Relaxed structures from a DFT study of interstitial H in BiSbTe3 (P2/m)

They can include metastable forms and reference structures, such as a clean host or a free molecule. Learned potentials proposed many of the starting structures, and made any amorphous part.

A periodic cell (Bi10HSb10Te30, atomic moments summing to 0.6 μB), relaxed in r2SCAN+rVV10 with forces of up to 0.15 eV/Å left:
51
Lattice="-7.5259 8.6777 0.0044 5.0161 4.3389 10.3884 2.5098 8.6777 -10.3928" pbc="T T T"
Sb 1.277 10.848 -8.418
Bi -2.534 13.011 -8.289
Te 0.14 13.083 -6.752
Te 0.079 8.684 -6.697
Te 3.71 10.848 -6.631
Te -3.812 15.214 -6.61
Te -0.987 11.273 -4.04
Te -1.216 15.254 -3.75
Te -1.252 6.498 -3.744
Te 2.412 8.714 -3.681
Te -5.109 13.041 -3.685
Te 2.487 13.11 -3.691
H -1.822 9.902 -3.234
Sb 1.21 6.515 -1.993
Sb -6.272 10.842 -1.989
Sb 1.285 10.9 -2.008
Bi 5.044 13.023 -2.015
Bi -2.5 13.078 -2.035
Sb 1.241 15.189 -1.973
Bi -2.522 17.363 -1.995
Bi -2.645 8.463 -1.887
Te 0.007 8.732 -0.059
Te 0.011 0.013 0.018
Te 0.002 4.336 -0.018
Te 3.753 6.503 -0.013
Te -3.746 10.851 -0.015
Te 3.742 10.877 -0.005
Te -0.012 13.032 0.012
Te 3.742 15.184 0.024
Te -0.019 17.338 0.045
Te -3.847 6.382 0.074
Sb -1.204 6.571 1.949
Bi 2.5 4.333 2.027
Bi -5.023 8.701 2.037
Bi 2.48 8.71 2.029
Sb -1.244 10.876 1.989
Sb 6.29 10.867 2.007
Sb -1.243 15.192 2.001
Bi 2.474 13.044 2.058
Te 1.208 6.517 3.74
Te -2.408 8.648 3.673
Te 5.089 8.68 3.682
Te -2.447 12.97 3.698
Te 1.195 10.835 3.766
Te 1.145 15.129 3.814
Te 3.825 6.502 6.619
Te -3.737 10.842 6.639
Te -0.103 8.696 6.713
Te -0.097 12.981 6.736
Bi 2.519 8.624 8.358
Sb -1.321 10.788 8.403

A periodic cell (Bi10HSb10Te30, charge +1), relaxed in HSE06 with forces of up to 0.15 eV/Å left:
51
Lattice="-7.5259 8.6777 0.0044 5.0161 4.3389 10.3884 2.5098 8.6777 -10.3928" pbc="T T T"
Sb 1.043 10.883 -8.539
Bi -2.596 13.083 -8.336
Te 0.04 8.706 -6.77
Te 0.051 13.018 -6.766
Te 3.738 10.888 -6.651
Te -3.851 15.241 -6.653
Te -1.192 6.534 -3.756
Te 2.392 8.716 -3.674
Te -1.208 10.874 -3.745
Te -5.124 13.043 -3.669
Te 2.39 13.041 -3.674
Te -1.221 15.205 -3.744
Bi 5.023 13.021 -2.05
Sb 1.157 15.201 -2.064
Sb 1.218 6.498 -1.994
Bi -2.461 8.704 -2.044
Sb -6.279 10.84 -1.988
Sb 1.223 10.854 -2.004
Bi -2.532 13.01 -2.025
Bi -2.557 17.373 -2.024
Te -0.01 4.368 -0.014
Te -3.797 6.522 -0.033
Te 3.752 6.535 -0.013
Te -0.011 8.694 -0.003
Te -3.771 10.872 -0.005
Te 3.751 10.875 -0.019
Te -0.018 13.053 -0.016
Te 3.779 15.226 0.026
Te -0.01 17.383 -0.013
Bi 2.535 4.384 2.004
Sb -1.191 6.54 2.015
Bi -5.028 8.711 2.024
Bi 2.503 8.734 2.006
Sb -1.25 10.888 1.969
Sb 6.248 10.899 1.959
Bi 2.419 13.034 2.031
Sb -1.249 15.239 1.969
Te -2.41 8.7 3.647
Te 5.101 8.705 3.646
Te -2.409 13.038 3.648
Te 1.191 6.542 3.716
Te 1.179 10.868 3.73
Te 1.163 15.212 3.735
H 2.448 2.197 5.107
Te 3.827 6.509 6.633
Te -0.082 8.722 6.738
Te -3.718 10.856 6.658
Te -0.073 13.041 6.746
Bi 2.562 8.669 8.313
Sb -1.105 10.86 8.516
Te 5.009 4.361 10.371

A periodic cell (Bi10HSb10Te30, net moment 1 μB), relaxed in HSE06:
51
Lattice="-7.5259 8.6777 0.0044 5.0161 4.3389 10.3884 2.5098 8.6777 -10.3928" pbc="T T T"
Sb 1.285 10.929 -8.445
Bi -2.507 13.037 -8.401
Te 0.115 13.031 -6.772
Te 0.054 8.56 -6.711
Te -3.811 15.205 -6.696
H 3.071 9.867 -4.907
Te -1.191 10.849 -3.759
Te -1.187 15.183 -3.758
Te -1.217 6.422 -3.743
Te 2.451 8.772 -3.733
Te -5.144 12.955 -3.687
Te 2.416 13.052 -3.695
Bi -2.467 8.654 -2.058
Bi -2.499 13.001 -2.052
Bi 5.021 12.992 -2.066
Bi -2.439 17.38 -2.07
Sb 1.14 6.236 -1.998
Sb -6.292 10.736 -2.034
Sb 1.232 10.924 -1.983
Sb 1.234 15.195 -2.002
Te -3.754 10.832 -0.057
Te 0.009 13.006 -0.061
Te -3.735 15.221 -0.063
Te 0.02 17.355 -0.061
Te -0.03 4.266 -0.012
Te -3.753 6.508 -0.038
Te 0.017 8.686 -0.033
Te 3.759 10.847 -0.034
Te 3.762 15.159 0
Te -0.014 21.674 -0.018
Bi 2.599 4.435 1.918
Sb -1.212 10.822 1.922
Sb -1.214 6.553 1.965
Bi -5.015 8.677 1.953
Bi 2.506 8.703 1.975
Sb 6.264 10.891 2
Bi 2.528 13.016 2.016
Sb -1.252 15.22 1.975
Te 1.287 2.266 3.585
Te 5.108 8.628 3.627
Te -2.409 8.659 3.616
Te -2.398 13.017 3.613
Te 1.226 6.501 3.675
Te 1.187 10.823 3.691
Te 1.221 15.202 3.693
Te 3.798 6.487 6.625
Te -3.674 10.866 6.618
Te -0.1 8.686 6.696
Te -0.072 13.008 6.678
Bi 2.473 8.61 8.341
Sb -1.258 10.832 8.39

A periodic cell (Bi10HSb10Te30, charge -1), relaxed in HSE06 with forces of up to 0.14 eV/Å left:
51
Lattice="-7.5259 8.6777 0.0044 5.0161 4.3389 10.3884 2.5098 8.6777 -10.3928" pbc="T T T"
Te 2.439 8.745 -10.332
Bi -2.571 13.031 -8.369
Sb 1.137 10.843 -8.089
Te 0.056 13.123 -6.683
Te -3.868 15.205 -6.632
Te -0.177 8.182 -6.466
Te 2.54 8.945 -3.83
Te -1.2 10.816 -3.759
Te -1.339 6.399 -3.71
Te -5.104 12.973 -3.709
Te -1.185 15.194 -3.698
Te 2.414 13.115 -3.65
Sb 1.262 6.47 -2.152
Sb 1.289 10.839 -2.077
Bi -2.538 17.399 -2.074
Bi -2.518 8.658 -2.03
Sb -6.314 10.838 -1.967
Bi -2.472 12.997 -2.013
Bi 5.001 13.031 -2.002
Sb 1.225 15.212 -1.913
Te 0.175 4.636 -0.259
Te 0.008 8.692 -0.052
Te -3.755 15.236 -0.097
Te -3.783 6.539 0.042
Te -3.804 10.834 -0.029
Te 3.741 10.844 -0.009
Te -0.019 12.978 -0.009
Te -0.014 17.36 0.001
Te 3.736 15.13 0.139
H -0.761 3.233 1.089
Bi 2.51 4.396 1.938
Sb -1.252 10.836 1.934
Sb -1.244 15.152 1.936
Sb -1.256 6.6 1.968
Bi -5.106 8.706 2.02
Bi 2.463 8.685 2.003
Sb 6.179 10.82 2.095
Bi 2.504 12.944 2.106
Te 5.079 8.547 3.637
Te -2.451 8.658 3.638
Te -2.439 12.991 3.609
Te 1.241 2.28 3.706
Te 1.195 6.506 3.697
Te 1.077 10.757 3.73
Te 1.176 15.17 3.725
Te 3.764 6.538 6.695
Te -3.662 10.931 6.684
Te -0.122 13.035 6.743
Te -0.128 8.721 6.806
Bi 2.462 8.644 8.457
Sb -1.317 10.888 8.468

A periodic cell (Bi10HSb10Te30, charge +1), relaxed in DD-RSH-CAM:
51
Lattice="-7.5259 8.6777 0.0044 5.0161 4.3389 10.3884 2.5098 8.6777 -10.3928" pbc="T T T"
Sb 1.05 10.879 -8.536
Bi -2.585 13.077 -8.327
Te 0.044 8.704 -6.75
Te 0.055 13.012 -6.742
Te 3.705 10.892 -6.646
Te -3.839 15.235 -6.63
Te -1.203 6.534 -3.784
Te -1.216 10.872 -3.775
Te -1.238 15.204 -3.782
Te 2.389 8.719 -3.701
Te -5.127 13.046 -3.695
Te 2.391 13.044 -3.698
Bi 5.016 13.027 -2.05
Sb 1.16 15.202 -2.065
Sb 1.215 6.505 -2.003
Bi -2.465 8.703 -2.047
Sb -6.283 10.848 -1.996
Sb 1.219 10.857 -2.009
Bi -2.531 13.013 -2.042
Bi -2.552 17.367 -2.038
Te -0.014 4.368 -0.011
Te -3.779 6.52 -0.017
Te 3.752 6.537 -0.014
Te -0.006 8.693 0
Te -3.771 10.872 -0.004
Te 3.749 10.874 -0.017
Te -0.02 13.054 -0.018
Te 3.754 15.224 0.002
Te -0.007 17.379 -0.016
Bi 2.532 4.391 2.014
Sb -1.192 6.54 2.019
Bi -5.024 8.705 2.028
Bi 2.502 8.732 2.027
Sb -1.245 10.884 1.974
Sb 6.252 10.891 1.967
Bi 2.428 13.036 2.035
Sb -1.246 15.233 1.977
Te -2.412 8.698 3.671
Te 5.102 8.702 3.671
Te -2.409 13.031 3.674
Te 1.209 6.542 3.754
Te 1.187 10.872 3.758
Te 1.174 15.212 3.762
H 2.475 2.2 5.138
Te 3.815 6.511 6.606
Te -3.706 10.86 6.639
Te -0.083 8.726 6.713
Te -0.074 13.044 6.725
Bi 2.553 8.67 8.304
Sb -1.119 10.864 8.504
Te 5.008 4.362 10.373

A periodic cell (Bi10HSb10Te30, net moment 1 μB), relaxed in DD-RSH-CAM:
51
Lattice="-7.5259 8.6777 0.0044 5.0161 4.3389 10.3884 2.5098 8.6777 -10.3928" pbc="T T T"
Sb 1.286 10.906 -8.436
Bi -2.505 13.039 -8.389
Te 0.066 8.58 -6.7
Te 0.116 13.019 -6.749
Te -3.808 15.208 -6.667
H 3.06 9.854 -4.928
Te -1.208 6.434 -3.768
Te -1.194 10.849 -3.785
Te -1.192 15.182 -3.784
Te 2.432 8.748 -3.747
Te -5.142 12.973 -3.704
Te 2.413 13.049 -3.714
Bi -2.471 8.654 -2.073
Bi -2.502 13.002 -2.065
Bi 5.02 12.993 -2.077
Bi -2.447 17.38 -2.087
Sb 1.146 6.262 -1.989
Sb -6.295 10.748 -2.031
Sb 1.23 10.91 -1.987
Sb 1.232 15.191 -2.005
Te -3.754 10.833 -0.055
Te 0.009 13.009 -0.054
Te -3.735 15.226 -0.065
Te 0.017 17.358 -0.056
Te -0.029 4.269 -0.016
Te -3.75 6.505 -0.039
Te 0.016 8.679 -0.033
Te 3.761 10.849 -0.033
Te 3.765 15.164 -0.004
Te -0.012 21.677 -0.023
Bi 2.596 4.429 1.925
Sb -1.214 10.823 1.93
Sb -1.213 6.542 1.966
Bi -5.01 8.678 1.967
Bi 2.507 8.704 1.99
Sb 6.272 10.886 1.997
Bi 2.521 13.02 2.023
Sb -1.245 15.219 1.974
Te 1.287 2.256 3.626
Te 5.111 8.633 3.648
Te -2.407 8.655 3.636
Te -2.394 13.01 3.63
Te 1.231 6.499 3.701
Te 1.19 10.827 3.719
Te 1.22 15.203 3.721
Te 3.798 6.487 6.598
Te -3.676 10.871 6.588
Te -0.101 8.686 6.675
Te -0.075 13.012 6.661
Bi 2.475 8.612 8.328
Sb -1.26 10.832 8.386

A periodic cell (Bi10HSb10Te30, charge -1), relaxed in DD-RSH-CAM:
51
Lattice="-7.5259 8.6777 0.0044 5.0161 4.3389 10.3884 2.5098 8.6777 -10.3928" pbc="T T T"
Te 2.44 8.746 -10.336
Bi -2.563 13.031 -8.356
Sb 1.134 10.817 -8.098
Te 0.06 13.102 -6.664
Te -3.861 15.202 -6.603
Te -0.156 8.206 -6.446
Te 2.525 8.93 -3.847
Te -1.205 10.819 -3.787
Te -1.337 6.405 -3.745
Te -5.107 12.983 -3.727
Te 2.408 13.117 -3.671
Te -1.19 15.194 -3.726
Sb 1.263 6.492 -2.159
Sb 1.282 10.84 -2.076
Bi -2.534 17.399 -2.084
Bi -2.521 8.657 -2.046
Sb -6.319 10.846 -1.967
Bi -2.481 12.998 -2.026
Bi 5.001 13.031 -2.016
Sb 1.225 15.213 -1.918
Te 0.168 4.634 -0.254
Te 0.006 8.69 -0.05
Te -3.755 15.234 -0.093
Te -3.784 6.539 0.04
Te -3.802 10.832 -0.026
Te 3.742 10.845 -0.007
Te -0.012 12.978 -0.006
Te -0.019 17.364 0.002
Te 3.736 15.131 0.135
H -0.751 3.241 1.098
Bi 2.508 4.393 1.947
Sb -1.253 10.832 1.939
Sb -1.245 15.151 1.94
Sb -1.251 6.588 1.969
Bi -5.099 8.706 2.036
Bi 2.465 8.684 2.016
Sb 6.188 10.823 2.095
Bi 2.501 12.945 2.118
Te -2.44 12.986 3.63
Te 1.234 2.272 3.734
Te 1.197 6.503 3.726
Te 5.083 8.548 3.66
Te -2.45 8.655 3.659
Te 1.08 10.756 3.762
Te 1.18 15.17 3.753
Te 3.762 6.541 6.666
Te -3.665 10.931 6.654
Te -0.126 13.04 6.722
Te -0.132 8.724 6.781
Bi 2.46 8.647 8.444
Sb -1.317 10.891 8.463
